DFT results

## Mo (#229), atomic S adsorbate on the (110)-oriented surface, unreconstructed vicinal (5 4 -1) face with terraces 11.5 Å across, ledges along [1-11] decorated with one S per 8.1 Å, each binding to 2 Mo in the edge row and 1 Mo at the foot of the ledge
DFT (PBEsol) results
remark: not checked against measurements; on a coarse k-mesh; may be a saddle
energy above the most favorable binding site at the step: 0.17 eV

## Ru (P63/mmc), adsorbed atomic B on the (0001) surface, unreconstructed, with the B step (close-packed, with a triangular microfacet), on the vicinal (01-19) surface with terraces 10.5 Å wide on average, between A and B steps in turn, one B per 8.1 Å of step, with B at the step, in an fcc hollow, bonded to 2 Ru of the step's edge and 1 Ru of the terrace
DFT (PBEsol) results
remark: not checked against measurements; on a coarse k-mesh; may be a saddle
energy above the most favorable binding site at the step: 0.77 eV